Simulation summary

PBEsol+DMFT predicts that a Br-for-S substitution (Br$_{\mathrm{S}}$) (5-fold site) in Mn$_{2}$SnS$_{4}$ [Cmmm] (1 in 16) has a largest long-lived d-shell local moment in the paramagnetic state of 4.796 μ_B and a highest instantaneous on-site magnetic moment of the d electrons of 4.817 μ_B.